r2SCAN+SOC gives Pd4V5W3 [I4mm, no. 107] (I4mm order with 33% unlike pairs) a density of states within about 0.4 eV of the Fermi energy of 0.766 states/eV per atom.
HISS+SOC predicts that N6SiW5 [P3m1, no. 156] has a volume of 11.0 Å^3/atom.
GLLB-SC gives MgPbP2 [I-42d] (+0.8% uniaxial strain along [001]) an average electron effective mass of 0.12 m_e.
PET-OMat-S (machine-learned potential) gives CeIn3Y2 [P4/mmm, no. 123] (remark: without LO-TO splitting) a highest phonon wavenumber at q = 0 (without LO–TO splitting) of 145 cm-1.
DFT-LDA gives HfSiTi [P4/nmm, no. 129] a calculated E_gap of 0.00 eV.
HSE gives Bi2SbSc6Te3 [C2/m, no. 12] (-4.5% biaxial strain in the (001) plane, other dimensions held) a density of states within about 0.4 eV of the Fermi energy of 0.397 states/eV per atom, an elastic strain energy of 54.61 meV/atom and an average in-plane normal stress (+ tensile, − compressive) of -8.300 GPa.
GGA-PBEsol gives wurtzite InAs [P63mc] (-0.8% biaxial strain in the (10-10) plane) an elastic strain energy of 1.357 meV/atom and an average in-plane normal stress (+ tensile, − compressive) of -0.830 GPa.
GGA-PBEsol predicts that CuHfLiS4Zn [P222, no. 16] (-1% uniaxial strain along [010]) has a volume of 19.9 Å^3/atom.
vdW-DF3-opt1 predicts that CuRuSc2 [Fm-3m, no. 225] has a volume of 16.1 Å^3/atom.
SevenNet-0 (machine-learned potential) gives BaGeSi [P213, no. 198] a heat of formation of -0.45 eV atom⁻¹.
HSE predicts that ordered PbMg0.5Cd0.5SnSe3 [C2, no. 5] (-1.5% biaxial strain in the (010) plane, other dimensions held) has a calculated E_gap of 0.48 eV.
rev-vdW-DF2 predicts that C14 Cr2Ti has a density of states within about 0.4 eV of the Fermi energy of 0.814 states/eV per atom.
GGA-PBEsol predicts that CoNbRh2 [Ama2, no. 40] has a wavenumber of the lowest-lying optical phonon at the Brillouin zone centre (negative if imaginary) of 118.0 cm-1.
PET-OMAD-S+D3(BJ) (machine-learned potential) gives C20H8S2 [P21/c, no. 14] (remark: without LO-TO splitting) a highest phonon wavenumber at q = 0 (without LO–TO splitting) of 3099 cm-1.
r²SCAN predicts that AlMo5Ti [Fmm2, no. 42] (at 3 GPa) has a longest center-to-vertex distance in the Mo coordination polyhedron of 2.730 Å and a volume strain ε_V of -1.328 %.
rev-vdW-DF2 gives C3GePb8 [P3m1, no. 156] (-1% biaxial strain in the (0001) plane) (remark: doubtful) an elastic strain energy of 1.772 meV/atom.
SevenNet-0 (machine-learned potential) gives Mg3Hg4Se2Te5 [R3m] an elastic stiffness c44 of 9.44 GPa, a Poisson's ratio (Hill) of 0.370, a polycrystalline longitudinal sound velocity of 2.867 km s⁻¹, a transverse elastic wave velocity in the polycrystal of 1.303 km s⁻¹ and a Debye temperature (elastic) of 135.6 K.
TM gives Cd2Hg2SeTe3 [Cm] (remark: doubtful: it includes the strain energy of another functional's geometry) a heat of formation of -0.22 eV atom⁻¹.
GGA-PBEsol predicts that Ca6LiN3Na2Te3 [C2/m, no. 12] has a volume of 21.0 Å^3/atom.
GGA-PBEsol predicts that CuLa2O12Sr2W2 [R-3m, no. 166] has a heat of formation of -2.67 eV atom⁻¹.
r²SCAN predicts that Al5Co3IrPt [P4mm, no. 99] (remark: doubtful) has a density of states within about 0.2 eV of the Fermi energy of 0.334 states/eV per atom.
r²SCAN gives BaMn2NP [Cmcm, no. 63] (remark: not the ground state; doubtful: it relaxed to a cell whose proportions differ from the given one's by over 8%) a calculated E_gap of 0.00 eV.
HSE predicts that O2Pb [Pnma, no. 62] (remark: doubtful) has a calculated E_gap of 0.43 eV. Measurements on O2Pb (β, P42/mnm) find an optical gap of 1.7 eV.
PBEsol+DMFT predicts that Cu4Ni2Pt [P-1, no. 2] has a largest screened d-shell local moment in the paramagnetic phase of 0.246 μ_B, a maximum equal-time d-shell moment of 1.004 μ_B and a mass enhancement m*/m of 1.717.
r²SCAN predicts that PdSeSi [Pca21, no. 29] (on the lattice of PdSiS) has a calculated E_gap of 0.53 eV.
GGA-PBEsol predicts that Mn4NiPt4 [I4/mmm, no. 139] (remark: not the ground state) has a mass per unit volume of 14.33 g/cm3, a mean nearest-neighbor separation of 2.640 Å, an a-axis lattice constant of 8.026 Å, a lattice parameter c of 3.810 Å and an average Mn-site bond length (12 nearest neighbors) of 2.696 Å.
r²SCAN predicts that FeZr5 [C2/m, no. 12] has a density of states within about 0.2 eV of the Fermi energy of 1.062 states/eV per atom.
SevenNet-l3i5 (machine-learned potential) gives ordered In0.5Al0.5Te [Cm, no. 8] (+3% uniaxial strain along [100]) a volume of 33.6 Å^3/atom.
GGA-PBEsol predicts that Ti2Mo3 [R-3m] has a density of states within about 0.2 eV of the Fermi energy of 0.970 states/eV per atom.
r²SCAN gives ordered Zn0.5Cd0.5Te [P-4m2, no. 115] an a-axis lattice constant of 4.462 Å, a lattice parameter c of 12.77 Å, a mass per unit volume of 5.655 g/cm3, a mean nearest-neighbor separation of 2.725 Å, a shortest Cd nearest-neighbour distance of 2.817 Å and a longest center-to-vertex distance in the Cd coordination polyhedron of 2.822 Å.
r²SCAN predicts that BaMoSe3 [P63/mmc, no. 194] (at 4 GPa) has a volume strain ε_V of -7.001 %.
HSE predicts that B2CLa [R-3m, no. 166] has a calculated E_gap of 0.00 eV.